Calculated properties

- Cd4Be3S6Se (R3m): PET-MAD-S 1.6 (machine-learned potential) (remark: without LO-TO splitting) highest-frequency Γ mode without LO–TO splitting 644 cm^-1